DFT results

HSE06 on r2SCAN geometries predicts that a Ga atom (bonded to 4 O; 3.04 Å from the defect) at an O vacancy holding one H (charge -1; as H on metal; the missing O was bonded to 2 In and 1 Ga; nearest metals In at 1.8 Å, Ga at 2.1 Å, In at 2.4 Å, In at 3.5 Å and Ga at 3.5 Å) in amorphous InGaZnO4 (cooled at 270 K/ps) (remark: such values missed their lab check; a learned potential made the glass; it may ionize in a larger cell; metals trap two of the electrons, and in HSE06 such forms are almost never as stable as charge +1; the sign means little, as η is near 1) has a C_Q(⁷¹Ga) of -15.9 MHz.